Crystal, System, Method, Effective coordination number of Nb
"wurtzite GaN alloyed with Ca and Nb at 16.7% and 8.33% of the cation sites, respectively", "stress-free, one quasi-random Ga36Ca8Nb4N48 cell", r2SCAN+rVV10, 3.9